First-principles data

Within RPBE on rescaled rev-vdW-DF2 geometries, the oxygen atom adsorbed on the (100) surface of tungsten (oxygen in the energetically favored site, area density 1.2 nm⁻²) (remark: the same calculation in rev-vdW-DF2 missed its lab check on pure metals) is found to have an E$_{ads}$(O) vs. H$_2$O(g) − H$_2$(g) (exothermic if < 0) of -1.52 eV.
Within DD-RSH-CAM, Sr at the B position in Al$_7$BN$_8$ (space group Cm) (alloy with ordered site occupancies) (remark: a charge may not be stable; this method missed its lab check) is found to have a (+/0) donor level above the valence band of 1.22 eV, a donor ionization energy (+/0) of 4.68 eV, an acceptor ionization energy (0/-) of 1.26 eV and a (0/-) acceptor level below the conduction band of 4.63 eV.
A C–Sc defect pair (C$_{\mathrm{O}}$–Sc$_{\mathrm{Hf}}$) in hafnium dioxide (HfO$_2$) (space group Pca2$_1$) (net charge +3, oxygen site of coordination number 3, defect symmetry C1) was studied in HSE06 at r2SCAN's lattice, where its mean separation of the defect's carbon atom from 2 neighbouring oxygen atoms equals 1.304 Å.
The Te–vacancy pair (Te$_{\mathrm{Si}}$–Vac$_{\mathrm{Si}}$) in c-elemental silicon (minimum-energy configuration at every charge state) was studied in HSE06 (remark: the spin is unsure), where its relaxation volume of the defect with charge 0 equals -4.1 Å³, its dE_f/dε for biaxial strain in the (001) plane, tension positive, q = 0 equals 31 meV/%, its minimum ∂E$_{form}$/∂ε over orientations, uniaxial tension along [110] with lateral relaxation, charge state 0 equals -7 meV/% and its dE_f/dε for uniaxial stress ∥ [110] (ε > 0 in tension, q = 0, max. over orientations) equals 36 meV/%.
Within PBEsol, diffusion of the pair of substitutional O and a vacancy on N sites along the Σ5 (001) twist grain boundary in rock-salt TiN (remark: not checked against measurements) is found to have a migration activation energy E$_a$,m parallel to [310] of 2.49 eV, a migration activation energy E$_a$,m parallel to [-130] of 2.49 eV, an excess migration barrier over bulk for the easiest direction of -0.87 eV and a migration barrier in the easiest direction minus the bulk's, plus the segregation energy of -2.63 eV.
Within r²SCAN, Si/Ti co-doped tetragonal HfO$_2$ (P42/nmc) with 6.25% Si and 6.25% Ti on the cation sites (zero stress, one Hf$_{28}$Si$_2$Ti$_2$O$_{64}$ special quasirandom structure (SQS)) (remark: not checked against measurements; the tetragonal cell is distorted, and is tetragonal only on average) is found to have a shortest lattice parameter of the pseudocubic cell of 5.013 Å, a pseudocubic lattice parameter b$_{pc}$, with a$_{pc}$ ≤ b$_{pc}$ ≤ c$_{pc}$ of 5.025 Å and a largest pseudocubic lattice parameter of 5.261 Å.
Within G0W0@ωB97X-D3(BJ)//ωB97X-D3(BJ), gaseous WHF5 (name: pentafluorohydridotungsten) (remark: not checked against measurements) is found to have an ionisation energy of occupied level 7, counted from the highest, degenerate levels grouped of 18.0 eV, an ionisation energy of occupied level 8, counted from the highest, degenerate levels grouped of 18.3 eV, an ionisation energy of occupied level 9, counted from the highest, degenerate levels grouped of 18.8 eV, an ionisation energy of occupied level 10, counted from the highest, degenerate levels grouped of 37.2 eV and an ionisation energy of occupied level 11, counted from the highest, degenerate levels grouped of 38.0 eV.
The reaction As-As + H2 → As-H + H-As of one molecule with one As-As bond in As$_2$Se$_3$ in the amorphous state (at one 2.51 Å bond picked for a low transition state and as typical, with the attacked As bonded to 1 Se and 2 As, and the leaving As to 2 Se and 1 As at angles of 89° and 107° to the bond) was studied in r2SCAN+rVV10 (remark: barely checked against measurements; a learned potential made the glass; other bonds change too; probably about 0.2 eV too low, to judge by coupled cluster on molecules), where its TS energy (relative to the isolated molecule and bare glass) equals 1.96 eV and its activation energy relative to the molecule's lowest-energy state next to the bond equals 1.87 eV.
An O atom (bonded to 2 In, 1 Ga and 1 Zn; 2.75 Å from the defect) at interstitial H (charge -1; as H on metal; nearest metals In at 1.9 Å, In at 2.5 Å, In at 2.5 Å, Zn at 2.5 Å and Ga at 2.7 Å) in amorphous In-Ga-Zn-O (In:Ga:Zn = 2:1:3) was studied in LAK on r2SCAN geometries (remark: such values missed their lab check; a learned potential made the glass; usually not the lowest form at this charge), where its oxygen-17 quadrupolar coupling C_Q equals 2.06 MHz.
Within rev-vdW-DF2, iodine adatom on fluorine-precovered ruthenium (0001) (11.8 × 10¹⁴ F atoms/cm²) (1.02 nm² surface supercell) (remark: this method missed its lab check on clean surfaces) is found to have an adsorption energy (negative values indicate binding) of -2.49 eV and a change in E$_{ads}$ with respect to the pristine surface (positive = less strongly bound) of 1.21 eV.
Within HSE06, a C–vacancy defect pair (C$_{\mathrm{B}}$–Vac$_{\mathrm{N}}$) in h-boron nitride (space group P6$_3$/mmc) (at the measured lattice, charge -1, spin 1/2, about C1 symmetry, nucleus: B with 3 N at 1.42 to 1.47 Å, 2.42 Å from the atom with the most spin) (remark: this charge is never the stable one; in a test radical the isotropic part was over 25% off the all-electron value) is found to have an isotropic ¹¹B hyperfine coupling constant of 0.44 MHz and a ¹¹B anisotropic hyperfine constant b (A∥ = a + 2b) of 1.64 MHz.
The reaction N2H4(g) → NH2* + NH2* (dissociative adsorption; NH2 goes to the Al adatom and NH2 to the Al rest atom) at an adatom and the nearest rest atom (bare Al and bare Al) on AlN(0001)-(2×2)-Al_ad, clean surface (surface cell area 1.00 nm²) was studied in rev-vdW-DF2//r2SCAN+rVV10 (remark: not checked against measurements), where its energy change on going from the separated reactants to the product equals -4.70 eV.
Within DD-PBE0 on HSE06 geometries, an Al–H defect pair (Al$_{\mathrm{Y}}$–H$_{\mathrm{i}}$) in cubic yttrium(III) oxide (charge +2, spin 1/2, on the Y site with 6 O at a mean 2.28 Å, about C1 symmetry, nucleus: Y with 6 O at 2.23 to 2.37 Å, 2.25 Å from the atom with the most spin) is found to have a Voronoi spin population of the atom of -0.012 electrons.
Within B3LYP-D4/C-PCM, the first transition state in the aqueous cleavage of the Si-O bond of SiF3-OPO(OH)2 (a cluster model of phosphosilicate glass) by H3PO4 (3 further explicit waters, etchant at 1 mol/L, associative path; at this point: Si-O forms) is found to have an interatomic distance r(Si-O) for the bond to the departing group of 1.611 Å, a magnitude of the imaginary wavenumber of 139 cm⁻¹, a forming Si–O bond distance of 2.323 Å and an angle between the forming bond and the leaving-group bond of 85 deg.
Ru on Ga's site in zinc-blende GaP (space group F-43m) (charge +1, no free-carrier scattering, 1e20 defects/cm³) was studied in r2SCAN + T-matrix and Boltzmann transport (remark: this method missed its lab check on dopants that give free carriers; the defect's scattering is probably a little low), where its lattice contribution to the thermal conductivity at 200 K equals 123 W/(m K), its lattice contribution to the thermal conductivity at 400 K equals 59.3 W/(m K) and its lattice contribution to the thermal conductivity at 600 K equals 37.6 W/(m K).
zinc-doped BeO, hexagonal BN-like polymorph with planarity enforced, 50% cation-site doping (zero stress, one Be$_{24}$Zn$_{24}$O$_{48}$ special quasirandom structure (SQS)) was studied in r2SCAN+rVV10, where its effective CN of Be equals 3.0, its mean interatomic distance from Be to its bonded neighbors equals 1.597 Å, its effective CN of Zn equals 3.7, its mean interatomic distance from Zn to its bonded neighbors equals 1.943 Å, its effective CN of O equals 2.4 and its mean interatomic distance from O to its bonded neighbors equals 1.668 Å.
The etch reaction ZnF2(s) + 2 NMe3(g) → ZnF2(NMe3)2(g) of ZnF$_2$ bulk (space group P42/mnm) was studied in rev-vdW-DF2//r2SCAN+rVV10 (remark: only r2SCAN+rVV10 has a lab check's verdict), where its overall reaction energy, normalized per atom removed equals 0.32 eV.
Within HSE06, Br at the O position in wurtzite zinc monoxide (space group P6$_3$mc) (charge state +1) is found to have an on-site IFC of Br (softest axis) of 8.0 eV/Å², an intermediate principal value of the onsite force-constant tensor Φ$_{ii}$ of the bromine atom of 8.3 eV/Å² and an on-site force constant of Br along the stiffest direction of 8.3 eV/Å².
Within HSE06, a Si dangling bond (backed by three C) with added SH near the interface of SiO2 on the polar faces of 4H-SiC (model 3) (0.7 Å into the 4H-SiC from its (0001) silicon-face interface with SiO$_2$ (interface 1)) (remark: one site in one model; one charge is only metastable; a lower structure may be missing; the passivant also bonds to other atoms; its rebonding leaves an atom further out short of a bond; its depth differs with its charge; this method missed its lab check) is found to have a defect level (+2/0) above E$_V$ of 4H-SiC of -0.27 eV.
Within ωB97M-V/SMD//B3LYP-D4, the aqueous cleavage of the Si-C bond of Si(OH)3-CH3 (a cluster model of a low-k organosilicate) by HF (2 further explicit waters, etchant at 1 mol/L, associative path) (remark: this method missed its lab check) is found to have a largest free energy barrier at 25 °C measured from the reactants or any preceding minimum of 167.6 kJ/mol, a log10 of the pseudo-first-order Eyring rate constant per bond in s⁻¹ at 25 °C and 1 mol/L etchant of -16.6 and a per-bond log_10(k$_{TST}$/L mol⁻¹ s⁻¹) at 25 °C in the dilute limit of -16.6.
An O atom (bonded to 3 Ga; 3.73 Å from the defect) at interstitial H (charge -1; as a hydroxyl; nearest metals Ga at 2.4 Å, Ga at 2.5 Å, Ga at 2.5 Å, Ga at 2.7 Å and Ga at 2.8 Å) in amorphous In-Ga oxide (In:Ga = 1:5) was studied in r²SCAN (remark: such values missed their lab check; a learned potential made the glass; metals trap two of the electrons, and in HSE06 such forms are almost never as stable as charge +1), where its oxygen-17 quadrupolar coupling C_Q equals 6.10 MHz and its EFG asymmetry parameter η equals 0.30.
Within DD-RSH-CAM, Er at the In position in ordered In$_{0.5}$Al$_{0.5}$P (space group P-4m2) is found to have an only stable charge state q of 0.00 e.
An In atom (bonded to 6 O; 3.89 Å from the defect) at an O vacancy (charge +2; the missing O was bonded to 4 In; nearest metals In at 1.8 Å, In at 2.3 Å, In at 2.5 Å, In at 2.8 Å and Ga at 3.5 Å) in a-InGaO (In:Ga = 2:1) was studied in LAK on r2SCAN geometries (remark: such values missed their lab check, which had only other elements; a learned potential made the glass; includes a lasting rearrangement of the glass), where its ¹¹⁵In NQCC (C_Q) equals 187 MHz.
The reaction O-AlH2(NMe3)* + H2O → O-AlH(OH)(NMe3)* + H2 (co-reactant's ligand exchange; following O-H* + AlH3(NMe3) → O-AlH2(NMe3)* + H2; the grafted Al is bonded to one O of the surface) on α-cristobalite SiO2(101) with 4.9 single silanols per nm² (1.63 nm² cell) was studied in HSE06-D3(BJ)//r2SCAN+rVV10 (remark: not checked against measurements), where its energy change on reactant adsorption (adsorbed minus separated) equals -0.76 eV, its energy of the separated products relative to the separated reactants equals -1.38 eV, its energy of the adsorbed products relative to the separated reactants, prior to desorption equals -1.48 eV and its desorption energy E$_{des}$ of the gaseous product equals 0.09 eV.